Computed values

When a (010)-oriented surface of Al<sub>2</sub>PN (space group Cm) (slab thickness = 5.2 Å) is calculated with GGA-PBEsol, the electron affinity is 3.85 eV. When a (10-10)-oriented surface of Ru<sub>3</sub>Ir<sub>2</sub>Co (space group P-3m1) (slab thickness = 4.6 Å) is calculated with BEEF-vdW, the net moment is 0.40 μB/atom. We ran HSE on Nb substituting for Ta in TaNi3 (space group Pm-3n) (1 in 8) and found that its density of states within about 0.4 eV of the Fermi level is 0.519 states/eV per atom. When a (11-20)-oriented surface of PdGaO<sub>2</sub> (space group R-3m) (slab thickness = 13.2 Å) is calculated with r²SCAN, the work function is 4.67 eV. When an Al-for-Ge substitution (site 3 of 3) in SnGe<sub>3</sub>O<sub>8</sub> (space group Pmmm) (1-in-9 replacement) is calculated with HSE (remark: doubtful), the net spin moment of the cell is 1 μB. We ran r²SCAN on a Pb-for-Mg substitution in MgWPt<sub>2</sub> (space group P4/mmm) (1-in-8 replacement) (remark: doubtful) and found that its substitution energy is 2.05 eV. When a neutral Al monovacancy (site 2 of 2) in Al<sub>4</sub>AsSb<sub>3</sub> (space group I-42m) (32-atom supercell, referenced to the pure elements) is calculated with LDA (remark: doubtful: it includes the strain energy of another functional's geometry), the defect formation energy is 3.05 eV. When MgAlInSnO<sub>6</sub> (space group R3) is calculated with rSCAN (remark: doubtful: it includes the strain energy of another functional's geometry), the energy of formation is -2.42 eV/atom. When Mn<sub>2</sub>IrCo<sub>2</sub>AuAl<sub>2</sub> (space group P-4m2) is calculated with GGA-PBEsol, the computed band gap is 0.00 eV. When a (100)-oriented surface of CaRh<sub>2</sub>Si<sub>2</sub> (space group I4/mmm) (slab thickness = 6.1 Å) is calculated with r²SCAN (remark: doubtful), the density of states within about 0.2 eV of the Fermi level is 0.518 states/eV per atom. When the (0001) surface of Pt3Sn (space group P63/mmc) (9.2 Å film) is calculated with HSE, the work function is 5.27 eV. When the (110) surface of Pd5Ni (space group P4/mmm) (5.8 Å film) is calculated with r²SCAN, the mean distance to the nearest neighbour is 2.629 Å, the distance between the film's outermost nuclei is 3.906 Å and the shortest distance between two atoms is 2.498 Å. We ran GGA-PBEsol on W substituting for Cr in K2Cr2O7 (space group C2/c) (1 in 8) and found that its substitution energy is -1.15 eV. When a neutral Te vacancy (next to 4 Zn) in HgZn3STe3 (space group Amm2) (32-atom cell) is calculated with HSE, the mean outward shift of the defect site's first shell of neighbours is -0.120 Å and the largest shift of a host atom is 1.356 Å. We ran HSE on the (001) surface of LuScO3 (space group Pnma) (10.6 Å film) and found that its surface energy is 1.51 J/m2. We ran GGA-PBEsol on SrTeF<sub>6</sub> (space group C2/m) and found that its energy of formation is -2.77 eV/atom. When an isolated sheet of SiBiTe<sub>3</sub> (space group R-3) (1L) is calculated with LDA, the electron affinity is 3.99 eV. When a Ge-for-Si substitution in CaAl<sub>2</sub>Si<sub>2</sub> (space group P6<sub>3</sub>/mmc) (1-in-12 replacement) is calculated with SOGGA (remark: doubtful: it includes the strain energy of another functional's geometry), the substitution energy is -0.24 eV. When a (101)-oriented surface of UCuSb<sub>2</sub> (space group P4/nmm) (slab thickness = 11.7 Å) is calculated with rVV10 (remark: doubtful: it includes the strain energy of another functional's geometry), the surface energy is 0.93 J/m2. We ran GGA-PBEsol on a (101)-oriented surface of RbCaCl<sub>3</sub> (rubidium calcium chloride) (space group P4/mbm) (slab thickness = 6.5 Å) and found that its surface energy is 0.23 J/m2. When Ag<sub>2</sub>Au<sub>7</sub>Cu (space group Pm) is calculated with GGA-PBEsol, the volume is 16.4 Å³/atom. When a (100)-oriented surface of CoSn<sub>4</sub> (space group P4/nbm) (slab thickness = 6.2 Å) is calculated with LDA, the computed band gap is 0.00 eV. We ran PET-MAD-S 1.6 (machine-learned potential) on Ba<sub>4</sub>NaAgLi<sub>2</sub>Te<sub>4</sub>F<sub>4</sub> (space group I-42m) and found that its bulk modulus is 38 GPa. When a neutral Ir-on-Hf antisite defect in HfIr<sub>3</sub>B<sub>4</sub> (space group P6<sub>3</sub>/m) (32 atoms per supercell) is calculated with r²SCAN, the density of states within about 0.4 eV of the Fermi level is 0.242 states/eV per atom. We ran GGA-PBEsol on a Nb-for-Mo substitution (site 1 of 2) in SrMoN<sub>3</sub> (space group P1) (1-in-6 replacement) and found that its net spin moment of the cell is 1 μB and its largest spin moment on one atom is 0.179 μB. We ran LAK on a Pb-for-Ta substitution in Ta<sub>2</sub>Co (space group I4/mcm) (25% Pb doping) and found that its density of states within about 0.4 eV of the Fermi level is 0.717 states/eV per atom. When Li<sub>2</sub>AgAsS<sub>4</sub> (space group I-42m) is calculated with sX-LDA, the computed smallest direct gap is 2.730 eV. When a Si-for-Ge substitution in Sr<sub>2</sub>Zn<sub>2</sub>GeSn (space group P-6m2) (1-in-4 replacement) is calculated with optB88-vdW, the density of states within about 0.4 eV of the Fermi level is 0.312 states/eV per atom. We ran r²SCAN on a (010)-oriented surface of CrRu<sub>5</sub> (space group Cm) (slab thickness = 4.0 Å) and found that its surface energy is 3.23 J/m2. We ran LDA on a Ni-for-Co substitution in ThCr2Si2-type LaCo<sub>2</sub>P<sub>2</sub> (25% Ni doping) and found that its density of states within about 0.4 eV of the Fermi level is 0.882 states/eV per atom. When a neutral Mg-on-Se antisite in a sheet of CaMgP2Se6 (30-atom cell, from the pure elements) is calculated with GGA-PBEsol, the defect formation energy is 1.71 eV. When a (101)-oriented surface of Rh<sub>4</sub>Ni (space group I4/m) (slab thickness = 9.4 Å) is calculated with r²SCAN, the surface energy is 2.70 J/m2.